Computed values

Within r²SCAN+U, Mn4VO5 (C2/m) is found to have a maximum local magnetic moment of 4.22 μ_B, a magnetisation μ0M of 0.00 T and an energy gain of the FM state over the most stable alternative spin configuration of -108 meV per magnetic atom.

Measurements on FeCl3 (R-3) find an ordered moment of 4.3 μB (for Fe, 4.2 K). Within r²SCAN+U, molysite (FeCl3) (R-3) is found to have a maximum local magnetic moment of 4.06 μ_B, a magnetisation μ0M of 0.00 T and an energy gain of the FM state over the most stable alternative spin configuration of -2 meV per magnetic atom.

Within DFT (r2SCAN), TiMo6Mn (I4/mmm, No. 139) is found to have a maximum local magnetic moment of 2.88 μ_B, a magnetisation μ0M of 0.14 T, a magnitude of the spin polarisation P at the Fermi energy of 37 % and an energy gain of the FM state over the most stable alternative spin configuration of 96 meV per magnetic atom.

Within r²SCANh, Sr2MgMn2P2O2 (I4/mmm) is found to have a maximum local magnetic moment of 3.99 μ_B and a magnetisation μ0M of 0.00 T.

Na2CrF4 (P21/c) was studied in r²SCAN+U+rVV10 (remark: the magnetic order is undecided), where its maximum local magnetic moment equals 3.09 μ_B, its magnetisation μ0M equals 0.54 T and its energy gain of the FM state over the most stable alternative spin configuration equals 0.0 meV per magnetic atom.

Within r²SCAN+rVV10, Cs2MnGeF6 (Amm2, No. 38) is found to have a maximum local magnetic moment of 4.15 μ_B, a magnetisation μ0M of 0.00 T and an energy gain of the FM state over the most stable alternative spin configuration of -20 meV per magnetic atom.

Within DFT-PBE, Cs2RbGdI6 (P31c, No. 159) is found to have a maximum local magnetic moment of 6.92 μ_B, a magnetisation μ0M of 0.13 T and an energy gain of the FM state over the most stable alternative spin configuration of 0.0 meV per magnetic atom.

Within r²SCAN+U, Ba2CeTaO6 (C2/m, No. 12) (remark: the magnetic order is undecided) is found to have a maximum local magnetic moment of 0.93 μ_B, a magnetisation μ0M of 0.07 T and an energy gain of the FM state over the most stable alternative spin configuration of 0.0 meV per magnetic atom.

Within r²SCAN+D3, MgVO4H2 (P21/c, No. 14) is found to have a maximum local magnetic moment of 0.81 μ_B, a magnetisation μ0M of 0.19 T and an energy gain of the FM state over the most stable alternative spin configuration of 1 meV per magnetic atom.

Y5Fe2O12 (C2, No. 5) was studied in r²SCAN+U, where its maximum local magnetic moment equals 3.28 μ_B, its magnetisation μ0M equals 0.34 T and its energy gain of the FM state over the most stable alternative spin configuration equals 1 meV per magnetic atom.

MgFeGaS4 (I-4) was studied in DFT (r2SCAN), where its maximum local magnetic moment equals 3.62 μ_B, its magnetisation μ0M equals 0.00 T and its energy gain of the FM state over the most stable alternative spin configuration equals -32 meV per magnetic atom.

BaFeGe2O6 (I4/mmm, No. 139) was studied in DFT (r2SCAN), where its maximum local magnetic moment equals 3.40 μ_B, its magnetisation μ0M equals 0.00 T and its energy gain of the FM state over the most stable alternative spin configuration equals -24 meV per magnetic atom.